{"compound": "bare, unpassivated (100) TiN", "system": "W atom (in Cl4W; bonded to 4 Cl, and to N of the surface) of the adsorbed product of the step WCl5 → WCl4* + Cl*, coverage 0.86 per nm²", "method": "r²SCAN ΔSCF on r²SCAN+rVV10 geometries", "remark": "not checked against measurements; may be in another magnetic state; the product may have lower forms; less sure for a transition metal in a compound", "XPS chemical shift of W 4f7/2 vs. W bonded to 6 F in WF₆(g) (adsorbate-free surface work function added) [eV]": -11.31, "initial-state W 4f7/2 binding energy shift (vs. W bound to 6 F in gaseous WF₆, work function of the adsorbate-free surface added) [eV]": -6.73, "final-state (FS) term of the W 4f7/2 CLS (ref. W bound to 6 F in WF₆ gas, adsorbate-free surface WF added) [eV]": -4.58}
{"compound": "Ru(0001), with a quarter layer of O in hcp hollows (2×2)", "system": "W atom (in Cl4W; bonded to 4 Cl, and to O and 2 Ru of the surface) of reacted WCl6 (split into Cl4W (on O and Ru) and 2 × Cl (on Ru)), coverage 0.99 per nm²", "method": "PBEsol ΔSCF on r²SCAN+rVV10 geometries", "remark": "not checked against measurements; other products may be lower; less sure for a transition metal in a compound", "XPS chemical shift of W 4f7/2 vs. W bonded to 6 Cl in WCl₆(g) (adsorbate-free surface work function added) [eV]": -4.60}
{"compound": "hydroxylated rutile SnO2(110), with 4.7 terminal OH and 4.7 bridging OH per nm²", "system": "W atom (in F5W; bonded to 5 F, and to O of the surface) of the adsorbed product of the step O-H* + WF6 → O-WF5* + HF, coverage 0.78 per nm²", "method": "HSE06 ΔSCF on r²SCAN+rVV10 geometries", "remark": "not checked against measurements; the product may have lower forms; less sure, as electrons probably drifted into a level that the hole pulls down; less sure for a transition metal in a compound", "W 4f7/2 CLS relative to W coordinated to 6 F in an isolated WF₆ molecule [eV]": -3.28}